Calculations on a dilute Hf impurity in hexagonal ZnTi$_4$N$_3$ (space group P6$_3$/mmc) with r²SCAN yield a heat of solution of Hf of -0.87 eV, a heat of solution of Hf at saturation of 0.28 eV and a change of volume by one atom of Hf of 2.7 Å³.